We ran DFT-PBEsol on a neutral W vacancy (next to 5 Mo and 3 W) in W4Mo3 (R3m) (28-atom cell) and found that its DOS within ~0.4 eV of E_F is 0.547 states/eV per atom.